{"formula": "NbZr2HfN4", "sg": "P-6m2", "xc": "PET-MAD-S 1.6 (machine-learned potential)", "wavenumber of the lowest-lying optical phonon at the Brillouin zone centre (negative if imaginary) [cm⁻¹]": 105.7}